First-principles data

r²SCAN+rVV10 gives a scandium substitutional on vanadium (Sc_V) in wakefieldite (yttrium orthovanadate) (site fraction 1/6) a M_tot per cell of 2 Bohr magnetons and a maximum site-projected spin moment of 0.386 Bohr magnetons.
SCAN+rVV10 gives a mercury substitutional on gallium (Hg_Ga) in rhombohedral lanthanum gallate (site fraction 1/6) a M_tot per cell of 1 Bohr magnetons and a maximum site-projected spin moment of 0.204 Bohr magnetons.
TM predicts that C substituting for P (site 1 of 3) in Ga6Al2N5P3 (Pm) (1 in 6) (remark: doubtful) has a M_tot per cell of 0.111 Bohr magnetons and a maximum site-projected spin moment of 0.042 Bohr magnetons.
BEEF-vdW gives a neutral vacant zirconium site (Va_Zr) in BaZrSiO5 (C2/c) (32-site supercell) a M_tot per cell of 4 Bohr magnetons and a maximum site-projected spin moment of 1.004 Bohr magnetons.
r²SCAN+rVV10 gives a neutral vacant lithium site (Va_Li) in Cs2LiPO4 (Cmc21) (32-site supercell) a M_tot per cell of 1 Bohr magnetons and a maximum site-projected spin moment of 0.176 Bohr magnetons.
DFT (LDA) gives a neutral vacant nitrogen site (Va_N) (next to 1 B) in AlBN2 (P3m1) (36-site supercell) a M_tot per cell of 1 Bohr magnetons and a maximum site-projected spin moment of 0.415 Bohr magnetons.
DFT-PBEsol predicts that a neutral vacant nitrogen site (Va_N) (next to 3 Mg and 3 Mo) in ordered Mg0.5Zn0.5MoN2 (P-3m1) (32-site supercell) (remark: doubtful) has a M_tot per cell of 0.440 Bohr magnetons and a maximum site-projected spin moment of 0.098 Bohr magnetons.
DFT-PBEsol predicts that a hafnium substitutional on platinum (Hf_Pt) in Cu3Au-type CrPt3 (site fraction 1/24) (remark: doubtful) has a M_tot per cell of 22.91 Bohr magnetons.
r²SCAN+SOC predicts that a selenium substitutional on bromine (Se_Br) (2-fold site) in RbLaTl2Br6 (R3) (with 16.7% selenium) has a M_tot per cell of 0.988 Bohr magnetons, a maximum site-projected spin moment of 0.319 Bohr magnetons and a maximum absolute local orbital moment of 0.015 Bohr magnetons.
r²SCAN+rVV10 gives a neutral magnesium antisite on the zirconium site (Mg_Zr) in MgZrRhIn (F-43m) (32-site supercell) (remark: doubtful: the moment doesn't fit the electron count, so bands are partly filled on this k-mesh) a M_tot per cell of 1.707 Bohr magnetons and a maximum site-projected spin moment of 0.104 Bohr magnetons.
DFT (LDA) gives a selenium substitutional on bromine (Se_Br) (site 1 of 2) in Sc7CoBr12 (R-3) (with 8.33% selenium) a M_tot per cell of 0.970 Bohr magnetons and a maximum site-projected spin moment of 0.203 Bohr magnetons.
rVV10 predicts that a neutral vacant fluorine site (Va_F) in BSF (P21/m) (24-site supercell) has a M_tot per cell of 1 Bohr magnetons and a maximum site-projected spin moment of 0.389 Bohr magnetons.
DFT-PBEsol gives a tellurium substitutional on iodine (Te_I) (site 1 of 2) in ordered Rb0.5K0.5SrI3 (R3) (site fraction 1/18) a M_tot per cell of 1 Bohr magnetons and a maximum site-projected spin moment of 0.647 Bohr magnetons.
DFT-PBEsol predicts that Mg5CrSi6O18 (Ima2) (dopants on mutually distant sites) has a M_tot per cell of 8 Bohr magnetons, a maximum site-projected spin moment of 3.203 Bohr magnetons and a pair interaction energy (negative = attractive) of -0.024 eV.
LDA+U predicts that a titanium substitutional on magnesium (Ti_Mg) (site 1 of 3) in wadsleyite (magnesium orthosilicate) (site fraction 1/8) has a M_tot per cell of 2 Bohr magnetons and a maximum site-projected spin moment of 1.654 Bohr magnetons.
SCAN+rVV10 gives an arsenic substitutional on oxygen (As_O) (next to 1 V) in iron vanadate (Imma) (site fraction 1/16) (remark: doubtful: the moment doesn't fit the electron count, so bands are partly filled on this k-mesh) a M_tot per cell of 4.357 Bohr magnetons and a maximum site-projected spin moment of 3.969 Bohr magnetons.